{"formula": "ordered InSe0.5S0.5", "sg": "#10", "case": "(100) surface plane, thickness t = 9.3 Å", "xc": "HSE03+SOC", "remark": "doubtful: it includes the strain energy of another functional's geometry", "surface energy σ [J m⁻²]": 0.4}
{"formula": "La2AsTe", "sg": "Pmmn", "xc": "HSE06", "calculated bandgap energy [eV]": 0.0}
{"formula": "Nb2TiMoC4", "sg": "I-4m2", "case": "(100) surface, 11.0 Å film", "xc": "HISS", "work function Φ [eV]": 3.8}
{"formula": "ordered CdS0.2Te0.3Se0.5", "sg": "#6", "xc": "PBEsol", "ΔEf [eV per atom]": -0.5}